Formula; Space group; Case; Theory; Remark; Result; lab value
SiH₂CH₃ on Si-terminated tetragonal WSi₂(112) in the presence of preadsorbed oxygen (12.9 × 10¹⁴ atoms/cm²); -; 1.24 nm² of surface per periodic cell; rev-vdW-DF2; "the surface itself rearranges; may include a further rebuilding of the surface"; "net adsorbate charge (Bader partitioning of the electron density) 0.03 e; Δφ on adsorption -0.45 eV; wavenumber of the stiffest harmonic adsorbate mode 3060 cm-1"; -
rhombohedral lanthanum aluminate; -; nitrogen-on-oxygen substitution (N_O), net spin moment: 0 μB for charge +3, 1 μB for charge +2, metastable defect configuration for charge +2; hybrid DFT (HSE06); "it has rearranged away from the named sites; one charge is never the lowest (negative U); such values missed their lab check"; "energy released on relaxing charge state +3 from the equilibrium geometry of charge state +2 to its own 1.38 eV; Huang–Rhys factor for lattice relaxation after the charge-state change +2 → +3, evaluated in charge state +3 41; effective mode energy in charge state +3, one-dimensional +3/+2 configuration coordinate 28 meV; effective mode energy in charge state +2, one-dimensional +3/+2 configuration coordinate 29 meV; 0 K emission peak width (FWHM) for capture of a VBM hole by the +2 charge state 0.55 eV"; -
reaction 1/2 [Cu(iPr-amd)]2(g) + 1/2 H2O2(g) → Cu(s) + CH3CH(CH3)NC(CH3)NC(CH3)CH3(g) + H2O(g); -; iPr-amd: N,N'-diisopropylacetamidinate; r2SCAN+rVV10//rev-vdW-DF2; this method missed its lab check, putting depositions too far uphill; "electronic energy change of the reaction, ΔE -1.30 eV; reaction free energy ΔG(T = 200 °C, pi = 1 bar for each gas) -2.29 eV; reaction free energy ΔG(T = 300 °C, pi = 1 bar for each gas) -2.48 eV; reaction free energy ΔG(T = 400 °C, pi = 1 bar for each gas) -2.67 eV"; -
formation of MoO(OH)BrCl₂ from MoO₂Cl₂ and HBr via gas-phase addition; -; -; PBE0-D3(BJ)//ωB97X-D3(BJ); not checked against measurements; molar reaction enthalpy ΔrH at T = 298 K -4.9 kJ mol⁻¹; -
4H-silicon carbide; #186; phosphorus-on-carbon substitution complexed with a magnesium-on-silicon substitution (P_C–Mg_Si), 4H polytype, charge +2, spin 3/2, on the quasi-cubic site of C and the quasi-cubic site of Si, about C3v symmetry, nucleus: Mg with 4 C at 2.09 to 2.36 Å and 1 P at 2.39 Å, part of the defect, 2.09 Å from the atom with the most spin; hybrid DFT (HSE06); the isotropic part lacks core polarization; "principal value of A(²⁵Mg) with the lowest magnitude -2.40 MHz; ²⁵Mg A-tensor eigenvalue ranked second by absolute value -6.00 MHz; largest-magnitude principal value of the ²⁵Mg hyperfine tensor -6.00 MHz"; -
inward diffusion of S at the Si-terminated IrSi(011) surface; -; axes b < a < c, 1.3 S atoms/nm², from its most stable site on the surface to that up to 2.15 Å deep; RPBE + harmonic transition-state theory on rescaled rev-vdW-DF2 geometries and vibrations; "not checked against measurements; a whole plane shifted sideways, so it may depend on the slab's size; a lower route may have been missed; the saddle leads to a state with a displaced host atom"; "decimal logarithm of the rate constant k in reciprocal seconds at 200 °C -33.0; decimal logarithm of the rate constant k in reciprocal seconds at 300 °C -25.0; decimal logarithm of the rate constant k in reciprocal seconds at 400 °C -19.4"; -
low-cristobalite SiO₂(101) (single-silanol coverage: 4.9 nm⁻²); -; "band of the O-H stretch of hydrogen-bonded OH bonded to Si (one mode per cell) at the reacting site before the step O-Ru(EtCp)* + N2H4 → O-Ru(NHNH2)* + EtCpH (earlier: Ru(EtCp)(dmpd) binds at O-H and loses dmpd as Hdmpd; dmpd = 2,4-dimethylpentadienyl), cell covering 1.6 square nanometres"; rev-vdW-DF2; -; d_avg of the bonds involved in the stretching mode 0.990 Å; -
vacuum-separated ZrO₂ (001) slab containing 2 cation planes and constructed from the non-centrosymmetric orthorhombic structure (space group Pca2_1); -; 1×2 slab, polar c axis, 1 extra O²⁻ on the as-cut positive face and as many missing from the as-cut negative face per 53 Å² cell; HSE06 on r2SCAN+rVV10 geometries; "not checked against measurements; the film left that phase as it relaxed, and what it became depends on the search; the k-mesh can miss a band edge"; "ionization energy (IE) of the surface toward which the polarization points 8.95 eV; IP on the negative side of the polarization 8.95 eV; E_vac − E_CBM at the positive polar face 3.63 eV; P− surface electron affinity 3.63 eV"; -
amorphous Si2N2O; -; reaction Si-N + CH3OH → Si-OCH3 + H-N of one molecule with one Si-N bond, lowest found in a search over such bonds; rev-vdW-DF2 on r2SCAN+rVV10 geometries; "barely checked against measurements; a learned potential made the glass; probably about 0.2 eV too low, to judge by coupled cluster on molecules; the attacked bond doesn't fully break"; ΔE‡ (relative to the separated gas molecule and glass) 0.96 eV; -
sphalerite zinc selenide; -; silver interstitial (Agᵢ); r2SCAN with HSE06 band edges + a hydrogenic model with r2SCAN's band mass; "a lower state may be missing; less sure for a partly filled d or f shell; the host's gap may be too narrow"; "donor level (1+/0) above Ev 2.40 eV; donor level (1+/0) below Ec 0.02 eV"; -
a-InGaZnO (In:Ga:Zn = 4:1:1); -; "O atom (bonded to 3 In; 2.64 Å from the defect) at interstitial H (charge +1; as a hydroxyl; nearest metals In at 2.4 Å, In at 2.6 Å, In at 2.7 Å, Ga at 2.8 Å and Ga at 2.8 Å)"; DFT (r2SCAN); "not checked against measurements; a learned potential made the glass; includes a lasting rearrangement of the glass; without the cell's charged background, about 0.2 eV higher per unit of positive charge; with the core hole its sign may differ"; "initial-state O 1s core-level shift (CLS) from the mean O binding energy in the defect-free film -0.48 eV; defect-induced initial-state shift in the O 1s binding energy of the same atom 0.08 eV"; -
gas-phase ligand exchange TiH(CH3)Cp2 + SiH4 → TiH2Cp2 + SiH3CH3; -; -; ωB97M-V//ωB97X-D3(BJ); not checked against measurements; activation enthalpy ΔH‡ at 298 K for the singlet pathway from isolated reactants 69.2 kJ mol⁻¹; -
surface reaction CH₂CHCH₂* + O* ⟶ CH₂CHCH* + OH* on the Rh(100) slab; -; -; r2SCAN+rVV10//rev-vdW-DF2; the same calculation in rev-vdW-DF2 missed its lab check; activation energy relative to the separately adsorbed reactants 1.08 eV; -
Ni/Si-terminated NiSi(111) precovered with 1.9 (EtCp) per nm², with SiHI₂ adsorbed; -; 1.54 nm² of surface per periodic cell; RPBE//rev-vdW-DF2; the same calculation in rev-vdW-DF2 missed its lab check on clean surfaces; ΔE_form with HI, SiH₄ and H₂ gases as the energy reference -1.63 eV; -
LiRh3; Imm2; (110) top surface, current in that plane and perpendicular to [001], single crystal with fully diffuse surfaces; r2SCAN + a Boltzmann size-effect model; "not checked against measurements; its bulk resistivity comes from a calculation that missed its lab check"; "line resistivity at 295 K (5 nm CD, aspect ratio 1) 35.5 μΩ cm; line resistivity at 295 K (10 nm CD, aspect ratio 1) 26.4 μΩ cm; line resistivity at 295 K (20 nm CD, aspect ratio 1) 21.8 μΩ cm"; -
W (tungsten); #229; (901) surface plane, unreconstructed (100) vicinal; DFT-PBEsol; not checked against measurements; E_surf 4.32 J/m^2; W (Im-3m): mean surface energy 2.8 J/m² (solid-vapor surface)
the aqueous cleavage of the Si-O bond of Si(OH)2F-OSiH3 (a cluster model of SiO2) by OH⁻; -; 6 further explicit waters, etchant at 1 mol/L, associative path; LC-ωPBE-D3(BJ)/SMD//B3LYP-D4; this method missed its lab check; Gibbs free energy of the product complex relative to the separated reactants at 25 °C -19.4 kJ mol⁻¹; -
(CH₃)₂NNH₂* → N(CH₃)₂* + NH₂* step on chd-precovered Ru(0001) (1.9 chd nm⁻²); -; 1.59 nm² cell, chd: 1,3-cyclohexadiene; optB88-vdW//rev-vdW-DF2; "the same calculation in rev-vdW-DF2 missed its lab check on clean surfaces' barriers; any barrier to entering the layer is left out"; apparent activation energy relative to the gas-phase reactant -1.17 eV; -
gas-phase dissociative electron attachment e⁻ + Se(NEt2)(OH) → Se(OH) + NEt2⁻; -; -; ωB97M-V//ωB97X-D3(BJ); not checked against measurements; minimum energy thermochemically required for the reaction at 0 K 1.52 eV; -
a-InGaZnO (In:Ga:Zn = 4:2:3); -; "O atom (bonded to 1 In and 3 Zn; 3.09 Å from the defect) at interstitial H (charge -1; as H on metal; nearest metals Zn at 1.6 Å, In at 2.0 Å, Zn at 2.7 Å, Zn at 2.8 Å and Zn at 3.1 Å)"; HSE06 on r2SCAN geometries; "such values missed their lab check; a learned potential made the glass; usually not the lowest form at this charge; includes a lasting rearrangement of the glass"; ¹⁷O quadrupolar coupling constant C_Q 2.99 MHz; -
monoclinic hafnium oxide; -; silicon-on-hafnium substitution complexed with a niobium-on-hafnium substitution (Si_Hf–Nb_Hf), charge -1, spin 1, about C1 symmetry, nucleus: Hf with 7 O at 2.04 to 2.26 Å, 3.57 Å from the atom with the most spin; PBEsol on HSE06 geometries; "hardly checked against measurements for such a metal; the isotropic part lacks core polarization"; "isotropic hyperfine coupling constant of ¹⁷⁷Hf 6.69 MHz; ¹⁷⁷Hf anisotropic hyperfine parameter b (A∥ = a + 2b) -0.20 MHz"; -
a-InGaZnO (In:Ga:Zn = 1:1:4); -; "O atom (neighbours Zn at 1.98 Å (which has 5 O), Zn at 2.02 Å (4 O), Zn at 2.06 Å (4 O), In at 2.08 Å (3 O); 4.28 Å from the defect) at an O vacancy holding one H (charge 0; as H on metal; the missing O was bonded to 1 In and 2 Zn; nearest metals Zn at 1.6 Å, In at 2.1 Å, In at 2.5 Å, Ga at 3.0 Å and Zn at 3.0 Å)"; LAK on r2SCAN geometries; "a learned potential made the glass; this form is never the stable one in HSE06"; "atomic s spin population ρs in the PAW sphere 0.005 electrons; atomic p spin population (PAW sphere) 0.067 electrons"; -
amorphous oxide of Ga and Zn in the atomic ratio 1:1; -; Ga atom (bonded to 4 O at 1.84 to 1.90 Å), defect-free, melt-quenched sample 6; r2SCAN with semicore states; "such values missed their lab check; a learned potential made the glass"; ⁷¹Ga NMR quadrupolar coupling parameter C_Q -16.2 MHz; -
β-gallium oxide; -; zinc-on-gallium substitution complexed with an iron-on-gallium substitution (Zn_Ga–Fe_Ga), charge -1, spin 5/2, on the Ga site with 4 O at a mean 1.84 Å and the Ga site with 6 O at a mean 2.00 Å, about C1 symmetry, nucleus: O with 3 Ga at 1.86 to 2.08 Å and 1 Fe at 2.07 Å, 2.07 Å from the atom with the most spin; hybrid DFT (HSE06); -; "smallest-magnitude principal value of the ¹⁷O hyperfine tensor -6.83 MHz; oxygen-17 hyperfine interaction tensor eigenvalue with the middle absolute value -7.10 MHz; ¹⁷O A-tensor eigenvalue of largest magnitude -15.7 MHz; core-polarization contribution to the ¹⁷O isotropic hyperfine coupling constant 2.13 MHz"; -
AlN (wurtzite), In content 8.33% and Y content 8.33% of cation sites; -; no applied stress, one quasirandom Al₄₀In₄Y₄N₄₈ supercell, single-domain homogeneous reversal by way of the h-BN-type structure; r2SCAN+rVV10; "this method missed its lab check; real films switch at far lower fields"; "intrinsic coercive field for forward switching, from the steepest slope of the energy path 31.4 MV/cm; intrinsic coercive field from the maximum slope of the switching path, backward 30.6 MV/cm"; -
zinc-blende gallium phosphide; #216; palladium-on-gallium substitution (Pd_Ga), overall spin moment 2 μB when the defect charge is +1, 3 μB when it is 0; HISS; "the spin is unsure; such values missed their lab check"; photoluminescence linewidth at 0 K for recombination of a conduction-band electron with the defect in charge state +1 0.15 eV; -
a 5-atom Fe cluster on bare TiC(100); -; unreacted with the surface; r2SCAN+rVV10; "this method missed its lab check; its magnetic state differs between methods"; energy change on going from the flat-lying to the heaped or upright form -0.29 eV; -
the reaction Si3H8* → SiH3SiHSiH3* + H* on Ru/Si-terminated CsCl-type RuSi(110) precovered with 12.3 O per nm²; -; 0.97 nm² cell; RPBE//rev-vdW-DF2; "the layer has a lower arrangement that the search missed; the barrier may be too high, as the path starts above the reactants' lowest state; the surface itself rearranges; counts from the reactant's rearranged layer; the top may be too high, as its layer is in a higher form than the reactant's; the search may have missed a lower arrangement of the layer; may include a further rebuilding of the surface; a lower path, on which other bonds change too, may exist; the clean surface was searched harder than the layer; it binds differently on the clean surface"; ΔETS relative to the clean surface (gas-phase reference for both) 3.04 eV; -
amorphous In-Zn oxide (In:Zn = 1:3); -; "O atom (of a hydroxyl; neighbours Zn at 2.05 Å (which has 4 O), In at 2.23 Å (6 O), In at 2.27 Å (4 O); H at 0.974 Å; 0.97 Å from the defect) at interstitial H (charge -1; as a hydroxyl; nearest metals In at 2.6 Å, Zn at 2.7 Å, In at 2.7 Å, Zn at 2.9 Å and Zn at 2.9 Å)"; LAK ΔSCF on r2SCAN geometries; "a learned potential made the glass; it may ionize in a larger cell; metals trap two of the electrons, and in HSE06 such forms are almost never as stable as charge +1; includes a lasting rearrangement of the glass; without the cell's charged background, about 0.2 eV higher per unit of positive charge"; O 1s binding energy relative to the average for oxygen in the defect-free film 1.63 eV; -
otherwise clean AlN(10-10); -; "reaction H2O(g) + H* → OH* + H2(g) (exchange with a surface group; the molecule's H atom bonds to the surface group's H atom, and the rest of the molecule stays on the surface) at a surface Al atom, 1.23 nm² cell"; r2SCAN+rVV10; not checked against measurements; "Ea from the adsorbed state 0.56 eV; transition state energy with respect to the isolated reactants -1.03 eV; ΔE‡_rev (adsorbed products) 0.45 eV"; -
2H-molybdenum disulfide; #194; rhenium-on-molybdenum substitution complexed with a carbon-on-sulfur substitution (Re_Mo–C_S), 2H polytype, at the measured lattice, charge +1, atom: C with 1 Re at 2.01 Å, 2 Mo at 2.01 Å and 1 S at 2.57 Å, part of the defect; DFT (r2SCAN); -; C Bader charge q (ground state) -0.81 e; -
reaction Al(CH3)2(Cp)* → Al(CH3)2* + (Cp)* on Al-terminated Ni2Al3(10-11); -; -; harmonic transition-state theory on optB88-vdW//rev-vdW-DF2; the same calculation in rev-vdW-DF2 missed its lab check on barriers; "log10 of the reverse rate constant in s⁻¹ at 300 °C, per site at unit coverages 8.9; log10 γ at 300 °C, γ = reaction probability per gas-surface collision 0.0"; -